Simulation summary

Formula & Space group & Case & Theory & Remark & Result \\
\hline
Al$_{0.25}$Ga$_{0.75}$N grown pseudomorphically on GaN(0001) & - & Ga atom (bonded to 3 N at 1.95 to 2.00 Å; 1.9 Å from the defect's centre; 6.3 Å into the GaN from the interface at the Ga face (0001) of GaN) at an N vacancy (charge 0; spin moment 1 μB; 6.2 Å into the GaN from the interface at the N face (000-1) of GaN) in a stack & r2SCAN ΔSCF on HSE06 geometries & atoms' shifts narrowly missed their lab check; one small model of the interface; the alloy is an ordered stand-in; the mean of any spin-split line; includes a move of the unpaired electrons, which photoemission may not show & Ga 2p core-level shift (CLS) referenced to the same atom in the defect-free cell -0.26 eV \\
splitting of CH$_{3}$NC(CH$_{3}$)NCH$_{2}$* into CH$_{3}$NC(CH$_{3}$)N* and CH$_{2}$* on the (010) face of NiSi terminated by nickel and silicon (b the shortest axis, c the longest) & - & - & RPBE//rev-vdW-DF2 & not checked against measurements & reaction energy relative to isolated adsorbed species, without coadsorbate interactions -0.23 eV \\
Si$_{0.5}$Ge$_{0.5}$(100)-2×1 with one F saturating the dangling bond of each dimer atom & - & etch step (*Ge)(*GeF)(*Si)SiF + F2(g) → (*GeF)(*Si)SiF2 + *GeF (F2 breaking the Si-Ge back bond), central Si, starting bonds to F/Si/Ge/Ge = 1.59/2.35/2.39/2.47 Å, dissociation of the 2.39 Å bond, 1.22 nm² per cell & HSE06-D3(BJ)//r2SCAN+rVV10 & not checked against measurements; one random arrangement of the alloy & energy of the product state with respect to the non-interacting reactants -6.27 eV \\
TiSi2 & Cmcm & interstitial Li & PBEsol on r2SCAN geometries & not checked against measurements & dissolution energy of Li, referenced to bulk Li 2.06 eV \\
Ir substituting for one Si atom 2.7 Å below the Si-terminated (10$\bar{1}$1) surface of MoSi$_{2}$ in its hexagonal form & - & - & rev-vdW-DF2 & this method missed its lab check on pure metals & substitution energy E$_{sub}$ (Ir on the Si site, elemental solid reference states) 1.18 eV; segregation energy E$_{seg}$ with respect to the same type of site at a depth of 4.5 Å (negative if this site is favoured) -0.58 eV \\
amorphous InGaZnO4 (cooled at 3 K/ps) & - & In atom (bonded to 6 O at 2.07 to 2.27 Å), defect-free, quenched sample 6 & r2SCAN & such values missed their lab check, which had only other elements; a learned potential made the glass; the sign means little, as η is near 1 & quadrupole coupling constant C_Q of ¹¹⁵In 94 MHz; quadrupolar asymmetry parameter η$_{Q}$ 0.94 \\
hydroxylated monoclinic HfO2(-111), with 2.3 terminal OH, 2.3 bridging OH and 2.3 H2O per nm² & - & recoil ejection of H from the surface, kick along the outward normal to the H atom, which has 1 H-O bond to the surface and is outermost, 1.31 nm² cell at 0 K, one trajectory after a recoil of 5.961 eV & r2SCAN molecular dynamics & - & outward normal displacement of H at t = 1.68 fs 0.53 Å; outward normal displacement of H at t = 3.88 fs 1.03 Å; outward normal displacement of H at t = 7.79 fs 1.51 Å; outward normal displacement of H at t = 14.72 fs 2.01 Å; outward normal displacement of H at t = 22.02 fs 2.52 Å; outward normal displacement of H at t = 29.37 fs 3.03 Å \\
(2×2) phase of fcc-site O on Ir(111) at 1/4 ML coverage & - & Cl atom (bonded to Sn, and to Ir of the surface; one of 2 alike) of intact adsorbed SnCl4, surface coverage 0.98 nm⁻² & r2SCAN+rVV10 & at best metastable, as a reacted form is lower & r(Cl-Sn) 2.71 Å; Cl–Ir(surf) bond length 2.38 Å; perpendicular height above the outermost heavy atom of the adsorbate-free substrate 1.2 Å \\
P-segregated Mo(110)/wz-AlN(000$\bar{1}$) coincidence interface, N-terminated & - & areal solute density 1/0.84 nm⁻², commensurate 6:5 surface cells, θ = 19.5°, ε(AlN) = 1.4%, -0.6% & r2SCAN & this method missed its lab check; an idealized interface, with no sites tried inside the AlN; includes a transfer of charge that parted faces wouldn't have & solute-induced change in the work of separation per solute atom in the Rice-Wang model, solute on the AlN side after fracture (negative = embrittling) -1.60 eV; ΔW$_{sep}$/A, solute on the AlN fracture surface -0.30 J/m² \\
NbN (niobium mononitride) & P$\bar{6}$m2 & vacancy-mediated migration of bismuth, on the N sublattice, in a pair with one N vacancy & RPBE on r2SCAN geometries & not checked against measurements & binding energy of the solute–vacancy pair (positive values mean binding) 0.54 eV \\
a-SiBCN containing 8 at.% H (Si$_{28}$B$_{24}$N$_{54}$C$_{8}$H$_{10}$ cell) & - & reaction B-N + CH3OH → B-OCH3 + H-N of one molecule with one B-N bond, selected typical bond: 1.44 Å, target B coordination: 2 N and 1 C, leaving N coordination: 2 B and 1 Si, angles to the bond at that N: 117°, 121° & transition-state theory on r2SCAN+rVV10 & not checked against measurements; the glass is a bond-switching model; other bonds change too; the attacked bond doesn't fully break; no tunnelling or back reaction & common logarithm of the preexponential factor A in s⁻¹ (T = 25 °C, zero-point contribution included) 13.6; common logarithm of the preexponential factor A in s⁻¹ (T = 400 °C, zero-point contribution included) 12.6; common logarithm of the preexponential factor A in s⁻¹ (T = 900 °C, zero-point contribution included) 12.3 \\
reconstructed SrO-terminated tetragonal SrTiO$_{3}$(001) after hydroxylation, with bridging OH on two Sr and lattice OH, carrying 5.0 adsorbed HF per nm² & - & 1.21 nm² slab cell & rev-vdW-DF2//r2SCAN+rVV10 & a rebuilt layer, which a real surface needn't reach & modification-induced vacuum level shift, measured against the potential deep inside the slab 0.82 eV \\